DFT results

clean (110)-oriented RuAl surface, surface Ru atom (bonded to 6 Al and 4 Ru, and to C of the adsorbate; 0.1 Å above the adsorbate-free surface's top heavy atom; one of 2 alike) beside intact adsorbed CH3, areal coverage of 1.00 per square nanometer
functional: PBEsol ΔSCF on r2SCAN+rVV10 geometries
remark: its lab check passed, but had no case like this
Ru 3d5/2 binding energy shift relative to the substrate peak: 0.09 eV